Within TASK, ZrIrP in F-43m is found to have a me* of 0.21 m_0.
half-Heusler IrTaGe was studied in r²SCAN, where its me* equals 0.28 m_0.